Calculated properties

HSE06 on r2SCAN geometries run on amorphous-phase InGaZnO₄, Zn atom (bonded to 4 O; 3.36 Å from the defect) at interstitial H (charge -1; as H on metal; nearest metals Zn at 1.7 Å, Ga at 1.7 Å, Zn at 2.7 Å, Ga at 3.2 Å and Ga at 3.2 Å) (remark: such values missed their lab check; a learned potential made the glass; usually not the lowest form at this charge) finished: quadrupole coupling C_Q of ⁶⁷Zn = -24.7 MHz